First-principles data

sapphire (aluminum(III) oxide), missing O atom paired with C replacing Al, charge 0, spin 1/2, about C1 symmetry, nucleus: Al with 6 O at 1.81 to 2.03 Å, 2.4 Å from the atom with the most spin by r2SCAN on HSE06 geometries (remark: this charge is never the stable one; the isotropic part lacks core polarization) → isotropic ²⁷Al hyperfine coupling a 18.9 MHz, axial ²⁷Al hyperfine coupling b (A∥ = a + 2b) 1.17 MHz
2H-aluminium nitride, H interstitial defect paired with a missing N atom, charge +1, spin 1/2, about C1 symmetry, nucleus: Al with 4 N at 1.88 to 1.90 Å, 3.02 Å from the atom with the most spin by HSE (remark: this charge is never the stable one; the isotropic part lacks core polarization) → isotropic ²⁷Al hyperfine coupling a 15.4 MHz, axial ²⁷Al hyperfine coupling b (A∥ = a + 2b) 1.06 MHz